Computed values

At the transition-state theory with Eckart tunneling on ωB97M-V//ωB97X-D3(BJ) level, Rh(C2H4)2(acac) + HF → RhH(C2H4)2(acac)F (gas phase, oxidative addition) (acac: acetylacetonate) (remark: this method missed its lab check on rates; may be far slower at low pressure) shows a log₁₀ reaction probability per collision (100 °C, high-pressure limit) of -25.3, a log₁₀ reaction probability per collision (200 °C, high-pressure limit) of -20.8, a log₁₀ reaction probability per collision (300 °C, high-pressure limit) of -17.8 and a log₁₀ reaction probability per collision (400 °C, high-pressure limit) of -15.6. According to transition-state theory with Eckart tunneling on ωB97M-V//ωB97X-D3(BJ), the gas-phase oxidative addition Ir(CH2CHCH2)(CO)2 + SiH4 → IrH(CH2CHCH2)(SiH3)(CO)2 (remark: this method missed its lab check on rates; overstated, as the saddle lies below the reactants; may be far slower at low pressure) has a log₁₀ reaction probability per collision (100 °C, high-pressure limit) of -3.7, a log₁₀ reaction probability per collision (200 °C, high-pressure limit) of -3.7, a log₁₀ reaction probability per collision (300 °C, high-pressure limit) of -3.6 and a log₁₀ reaction probability per collision (400 °C, high-pressure limit) of -3.6.